| compound | symmetry | system | theory | remark | result |
|---|---|---|---|---|---|
| Ruddlesden-Popper phase Ba₂TiO₄ | - | (001) film at 0% biaxial strain, space group Fmm2 | DD-PBE0 on r2SCAN+rVV10 geometries | not checked against measurements | calculated electronic band gap 3.75 eV |
| amorphous mixed oxide of indium, gallium and zinc in the atomic proportions 5:1:3 | - | O atom (bonded to 3 In; 3.09 Å from the defect) at interstitial H (charge +1; as a hydroxyl; nearest metals In at 2.5 Å, In at 2.5 Å, In at 3.0 Å, In at 3.0 Å and In at 3.0 Å) | HSE06 on r2SCAN geometries | such values missed their lab check; a learned potential made the glass | ¹⁷O NMR quadrupolar coupling parameter C_Q 6.64 MHz |
| amorphous Si3N4 with 4.3 NH2 and 4.3 NH per nm² | - | etch step (*N)2SiF2 + HF(g) → (*N)SiF3 + *NH (HF breaking the Si-N back bond, with a neighbouring group of the surface as the proton's relay; once the site has reacted with 1 HF; the site also has a dative bond to *NH), at the Si that starts bonded to F at 1.64, F at 1.68, N at 1.86, N at 1.96 and N at 1.97 Å, whose 1.86 Å bond breaks, 1.16 nm² cell | r2SCAN+rVV10 | one patch of a glass that a learned potential made; one site of one small amorphous model; the surface is metastable, as it has a lower form | Si-F distance at the transition state (a bond that the reaction forms) 3.89 Å; N-H distance at the transition state (a bond that the reaction forms, shorter of two) 1.51 Å; N-H distance at the transition state (a bond that the reaction forms, longer of two) 1.83 Å; scissile F–H bond length in the transition structure 1.01 angstrom; scissile N–H bond length in the transition structure 1.02 angstrom; scissile Si–N bond length in the transition structure 2.86 angstrom |
| aluminium | Fm3̄m | B-steps, running along a close-packed direction with triangular microfacets, on the (111) surface, vicinal model: unreconstructed (775), single-height steps, terrace width = 15.6 Å | PBEsol | rough, as it depends on the slab's thickness; such dipoles came out smaller than the few measured ones | dipole moment per step-edge period μ_step (positive for a work function decrease) -0.008 D |
| amorphous InGaZnO4 (cooled at 3 K/ps) | - | O atom (bonded to 2 In and 1 Ga; 3.75 Å from the defect) at an O vacancy holding two H (charge +2; as one H on metal and a hydroxyl; the missing O was bonded to 2 In, 1 Ga and 1 Zn; nearest metals Ga at 1.9 Å, Zn at 2.1 Å, In at 2.3 Å, In at 2.5 Å and Zn at 3.3 Å) | r2SCAN | such values missed their lab check; a learned potential made the glass | ¹⁷O NMR quadrupolar coupling parameter C_Q 5.27 MHz; η (EFG) 0.27 |
| clean Ru(0001) | - | reaction HfCp(NMe2)3 → C11H22HfN3* + H* (by C-H scission; HfCp(NMe2)3 = (cyclopentadienyl)tris(dimethylamido)hafnium) at a full inhibitor layer of acetic acid (bound by AcOH → C2H3O2* + ½ H2; 7.6 per nm²), less one molecule per cell,, cell footprint 1.57 nm², gas pressure set to 10 Pa | transition-state theory on optB88-vdW//r2SCAN+rVV10 | not checked against measurements; a product has no bond to the surface, and might desorb; assumes that the H is carried off; with estimated vibrations | log10(r_net / s⁻¹) per site at 150 °C, competing reactions neglected -13.2; log10(r_net / s⁻¹) per site at 250 °C, competing reactions neglected -12.0; log10(r_net / s⁻¹) per site at 350 °C, competing reactions neglected -11.2 |
| a regular In-O bond near the interface of amorphous HfO2 on amorphous InGaZn4O7 | - | 0.7 Å into the amorphous InGaZn4O7 from interface 2, total charge 0, reaction: among the atoms of In-O + HF, a step that breaks Ga-F, Zn-O, Zn-O, Zn-O, O-Hf, Hf-O, Hf-O and O-H and forms Zn-F, Zn-O, Zn-O, O-Hf, O-Hf, Hf-O, Hf-O and O-H | HSE06 | one path at one site in one model; an end point may not be fully relaxed; may include a change elsewhere in the stack; not checked against measurements | energy of the initial state with respect to the neutral site plus free HF -0.73 eV; energy of the reaction-path end point relative to the neutral site and HF at infinite separation -0.58 eV |
| a-Al₂O₃ surface, F surface density 7.2 nm⁻² | - | ligand transfer F* + SiCl4 → Cl* + SiFCl3, which hands Cl to a top Al atom (originally bonded to 2 O and 2 F), in-plane supercell area: 1.11 nm2 | r2SCAN+rVV10 | one patch of a glass that a learned potential made; the surface is metastable, as it has a lower form | r(Cl-Al) at the TS, bond formed 2.42 angstrom; r(Si-F) at the TS, bond formed 2.14 angstrom; r(Si-Cl) at the TS, bond broken 2.15 angstrom; r(F-Al) at the TS, bond broken 1.75 angstrom; lower bound on the barrier's imaginary frequency along the reaction coordinate at the transition state 77 1/cm |
| polar Pca2₁ phase of Hf₀.₅Zr₀.₅O₂ with 6.25 cat.% Al and compensating vacancies on 1.56% of O sites | - | film orientation (111), biaxial strain -1%, one Hf₁₅Zr₁₅Al₂O₆₃ SQS, switching path: uniform, via Pbcm, oxygen through the cation planes | r2SCAN+rVV10 | - | mean distance moved by the anions relative to the cations 0.746 angstrom; effective charge of an anion over its travel -2.02 e |
| bond scission in MoO(HCl)(NH₂)Cl* to give MoO(NH₂)Cl* and HCl* on a β-Mo₂N(001) slab terminated by Mo and N atoms | - | - | rev-vdW-DF2 | this method missed its lab check | forward activation barrier from the adsorbed reactant 0.27 eV |
| amorphous In-Zn oxide (In:Zn = 1:5) | - | Zn atom (bonded to 4 O; 2.07 Å from the defect) at an O vacancy (charge +2; the missing O was bonded to 4 Zn; nearest metals Zn at 1.9 Å, Zn at 2.0 Å, Zn at 2.1 Å, Zn at 2.5 Å and Zn at 2.9 Å) | r2SCAN | such values missed their lab check; a learned potential made the glass | ⁶⁷Zn quadrupolar coupling constant C_Q 26.5 MHz; η (EFG) 0.71 |
| gaseous SnMe3(tBu) | - | name: (tert-butyl)trimethyltin | ωB97M-V//ωB97X-D3(BJ) | - | C 2p contribution to the orbital from which the electron is removed in vertical ionisation 59 %; Sn 5p contribution to the orbital from which the electron is removed in vertical ionisation 18 %; H 1s contribution to the orbital from which the electron is removed in vertical ionisation 18 %; hole-orbital RMS radius (vertical ionisation) 2.1 angstrom |
| α-quartz silicon dioxide | P3₂21 | substitutional B on the Si site next to substitutional F on the O site, charge 0, C1 symmetry, local vibrational mode: the 3rd highest of 5, in a phonon gap | r2SCAN | - | KE(O)/KE(mode) for O at 1.37 Å from defect B (maximum over 3 such atoms) 0.26; fractional contribution of a nearby silicon atom to the kinetic energy of the mode (greater of 2 such contributions) 0.24; fraction of the mode's kinetic energy localized on the defect's B atom 0.17; KE(O)/KE(mode) for O at 1.37 Å from defect B (2nd highest ratio of 3 such atoms) 0.09; fraction of the mode's kinetic energy on a nearby Si atom (smaller contribution of 2 such atoms) 0.08; kinetic energy distribution (KED) fraction for the 3rd most contributing of 3 O atoms located 1.37 Å from the defect B 0.06 |
| gas-phase dissociation Zn(iPr)⁺ → Zn⁺ + iPr | - | - | ωB97M-V//ωB97X-D3(BJ) | not checked against measurements | dissociation energy D_0 2.93 eV |
| vacuum-separated ZrO₂ (111) slab containing 5 cation planes and constructed from the nonpolar orthorhombic structure (space group Pbcn) | - | indexed with a = 5.0 Å, b = 5.6 Å, c = 5.2 Å, coverage of 4 H₂O per 48 Å² on each surface | one-shot HSE06 on r2SCAN+rVV10 orbitals and geometries | not checked against measurements; the Pbcn crystal isn't quite a minimum | total energy referenced to the bulk monoclinic (P21/c) crystal and isolated H₂O molecules at T = 0 K 36.1 meV per cation |
| amorphous Ga-Zn oxide (Ga:Zn = 1:2) | - | Zn atom (bonded to 4 O; 3.70 Å from the defect) at an O vacancy (charge 0; the missing O was bonded to 2 Ga and 2 Zn; nearest metals Ga at 1.6 Å, Ga at 1.7 Å, Zn at 2.6 Å, Zn at 2.8 Å and Zn at 3.3 Å) | r2SCAN | not checked against measurements; a learned potential made the glass; includes a lasting rearrangement of the glass; with the core hole its sign may differ | Zn 1s XPS binding energy shift (initial-state approximation) referenced to the mean of all Zn sites in the defect-free film -0.38 eV; Zn 1s binding energy shift in the initial-state approximation, relative to the same atom without the defect -0.46 eV |
| wurtzite AlN with Sc on 37.5% of the cation sites | - | stress-free, one quasi-random Al30Sc18N48 cell | r2SCAN+rVV10 | - | low-frequency dielectric constant for E ⊥ c, clamped cell 9.57; ε_zz (static, z ∥ c) at constant strain 13.25 |
| gaseous MoCl4(NEt2)⁻ | - | triplet, anion of: tetrachloro(diethylamido)molybdenum | ωB97X-D3(BJ) | - | maximum Hirshfeld N_α − N_β on one Cl atom 0.10; Hirshfeld ρ_spin(NEt2) 0.01 |
| the gas-phase dissociation Sn(SH) → Sn + SH | - | - | r2SCAN-D4//ωB97X-D3(BJ) | not checked against measurements; an atom's spin-orbit lowering may be too small | energy required to break the bond at T = 0 K 3.05 eV |
| Si0.5Ge0.5(100)-(2×1), with one H on each dimer atom | - | reaction Si-H* + AlMe3 → Si-AlMe2* + CH4 (ligand exchange on a hydrogen-ended surface), 1.22 nm² cell | r2SCAN+rVV10 | one random arrangement of the alloy | ZPE shift of the forward reaction barrier, from the adsorbed state -0.02 eV; zero-point energy correction to the transition-state energy relative to the separated reactants 0.03 eV; ZPE shift of the initial-state adsorption energy (before reaction) 0.04 eV; ΔZPE of reaction (separated reactants → separated products) 0.09 eV |
| gaseous MoH(N(CH3)2)3 | - | - | ωB97M-V//ωB97X-D3(BJ) | - | S–T gap (E_singlet − E_triplet) 5.2 kJ mol⁻¹ |
| calcium and hafnium co-doped GaN, hexagonal BN-like polymorph with planarity enforced, 25% and 25% of cation sites respectively | - | stress-free, Ga₂₄Ca₁₂Hf₁₂N₄₈ SQS supercell, one configuration | LDA | not checked against measurements | energy relative to the wurtzite-type (B4) structure 107.7 meV per formula unit |
| Pca2₁ ZrO₂ with 6.25% C on the cation sites | - | stress-free, Zr₃₀C₂O₆₄ SQS supercell, one configuration | LDA | not checked against measurements | a-axis length 5.205 angstrom; cell length b 5.026 angstrom; unit-cell edge c 5.032 angstrom |
| CHC* dissociation to C2* + H* on the (110) face of the γ phase of TiAl, Al-terminated | - | - | rev-vdW-DF2 | not checked against measurements | ΔE_rxn (species adsorbed separately) 0.21 eV |